Computed values

When the gas-phase silylation Ni(acac)2 + SiH₂Cl₂ → Ni(SiHCl₂)(acac) + Hacac (Hacac: acetylacetone (enol), acac: acetylacetonate) is calculated with transition-state theory with Eckart tunneling on r2SCAN-D4//ωB97X-D3(BJ) (remark: not checked against measurements; a ground state's spin is unsure; needs a change of spin, so may be far slower), the triplet-channel log₁₀[k∞(100 °C)/(cm³ molecule⁻¹ s⁻¹)] is -28.9, the triplet-channel log₁₀[k∞(200 °C)/(cm³ molecule⁻¹ s⁻¹)] is -26.1, the triplet-channel log₁₀[k∞(300 °C)/(cm³ molecule⁻¹ s⁻¹)] is -24.2 and the triplet-channel log₁₀[k∞(400 °C)/(cm³ molecule⁻¹ s⁻¹)] is -22.8. We ran transition-state theory with Eckart tunneling on CCSD(T)//ωB97X-D3(BJ) on the protolytic elimination of CH₄ from SiH(CH₃)(NH₂)₂ + NH₃ to form SiH(NH₂)₃ in the gas phase (remark: the same calculation in ωB97M-V missed its lab check on rates) and found that its log10(k∞/cm³ molecule⁻¹ s⁻¹) at 100 °C is -38.5, its log10(k∞/cm³ molecule⁻¹ s⁻¹) at 200 °C is -33.6, its log10(k∞/cm³ molecule⁻¹ s⁻¹) at 300 °C is -30.3 and its log10(k∞/cm³ molecule⁻¹ s⁻¹) at 400 °C is -27.9.